First-principles data

compound	case	functional	remark	lowest-energy charge state over the entire Si₀.₅Ge₀.₅ bandgap [e]
Si dangling bond (backed by two Si and one Ge) with added Cl near the interface of HfO2/SiO2 on Si0.5Ge0.5(001) strained to Si	0.6 Å into the Si₀.₅Ge₀.₅ from interface 1, its upper (001) face against SiO₂	HSE	one site in one model; shallow levels aren't counted; a lower structure may be missing	0.00
Si dangling bond (backed by two Si and one Ge) with Sb in place of the Si near the interface of SiO2 on Si0.5Ge0.5(001) strained to Si	z = 0.8 Å into Si₀.₅Ge₀.₅, with z = 0 at interface 2	HISS	one site in one model; shallow levels aren't counted	0.00